Compound  Symmetry  System  Functional  Remark  Result  measured
PbAuNaTe2  P-1  neutral Pb interstitial (Pb_i), 30-atom cell  HSE03  -  calculated widest gap near the Fermi level 0.628 eV; calculated gap between filled and empty levels 0.628 eV  -
HfLaGe3  P63/mmc  neutral Hf vacancy (V_Hf), 30-atom cell, from the pure elements  DFT (PBEsol)  -  defect formation energy 2.45 eV  -
V2CrPd  Ama2  -  DFT-LDA  -  calculated band gap 0.00 eV  -
HgBeS2(11-20) surface  R3m  7.5 Å film  r2SCAN meta-GGA  -  calculated smallest direct gap 1.966 eV  -
chalcopyrite ZnGeAs2  I-42d  Te substituting for As, 1 in 16  HSE06 hybrid DFT  -  calculated widest gap near the Fermi level 0.830 eV; calculated gap between filled and empty levels 0.000 eV  undoped ZnGeAs2 (I-42d): band gap = 1.15 eV
SrCaSiO4  P21/m  neutral Si vacancy, 28-atom cell, from the pure elements  optB88-vdW  doubtful: it includes the strain energy of another functional's geometry  defect formation energy 11.34 eV  -
TiPdSi  Pnma  (110) surface, 4.8 Å film  DFT (PBEsol)  -  work function 4.58 eV  -
O1-NiO2  P-3m1  Br incorporated on the O sublattice (Br_O), 8.33% Br  PBEsol0  -  calculated widest gap near the Fermi level 0.856 eV; calculated gap between filled and empty levels 0.000 eV; net spin moment of the cell 1 μB; largest spin moment on one atom 0.510 μB  -
Ge2Si3C5  Imm2  neutral Si vacancy (V_Si) (site 1 of 3), 50-atom cell  GFN1-xTB (tight binding)  -  density of states within about 0.4 eV of the Fermi level 0.275 states/eV per atom  -
Ti2Se3(10-11) surface  R-3c  10.3 Å film  r2SCAN meta-GGA  doubtful: the gap is so narrow that the bands may be crossed or inverted  calculated band gap 0.05 eV  -
Co3IrRu  -  (010) film, about 7 Å thick (on the ordered crystal's own axes), with Ni for the outermost Co  HSE06 hybrid DFT  -  density of states within about 0.2 eV of the Fermi level 0.357 states/eV per atom; spin polarisation near the Fermi level -23.90 %; largest spin moment on one atom 2.170 μB  -
Ni2La2AsP(11-20) surface  P-6m2  8.1 Å film  vdW-DF-C09  -  work function 3.15 eV  -
AgCaSr(100) surface  I4mm  9.5 Å film  SevenNet-0 (machine-learned potential)  -  surface energy 0.38 J/m2  -
PdYGe2(001) surface  Cmcm  4.3 Å film  r2SCAN meta-GGA  -  surface energy 1.05 J/m2  -
ZnMg2O3  P42/mmc  Hg incorporated on the Zn sublattice (Hg_Zn), 1 in 8  DFT (PBEsol)  -  calculated widest gap near the Fermi level 1.800 eV; calculated gap between filled and empty levels 1.800 eV  -
palmierite-type V2Sr3O8  -  Rh incorporated on the Sr sublattice (Rh_Sr) (10-fold site), 1 in 6  BLYP  -  net spin moment of the cell 3 μB  -
AlGaBa  P4/nmm  neutral Ga vacancy (V_Ga), 24-atom cell, from the pure elements  r2SCAN meta-GGA  doubtful  defect formation energy 2.29 eV  -
Zn7CdTe8  P3m1  In incorporated on the Zn sublattice (In_Zn) (site 5 of 7), 1 in 21  r²SCAN+D3(BJ)  doubtful  net spin moment of the cell 0.248 μB; largest spin moment on one atom 0.064 μB  -
HgZnPd2La  F222  -  r2SCAN meta-GGA  -  bulk modulus 91 GPa  -
AgPdY2(110) surface  P4/mmm  9.9 Å film  DFT (PBEsol)  -  work function 3.23 eV  -
Sn3CuAu2(100) surface  C2/m  6.5 Å film  DFT (PBEsol)  -  surface energy 0.94 J/m2  -
As3Te4  C2/m  -  HSE06+D3(BJ)  -  calculated band gap 0.00 eV  -
NaInSe2  R-3m  Si substituting for In, 1 in 7  DFT-LDA  doubtful: it includes the strain energy of another functional's geometry  substitution energy 1.32 eV  -
Pd2AsSe  P21/c  -  MACE-MPA-0 (machine-learned potential)  -  volume 18.4 Å³/atom  -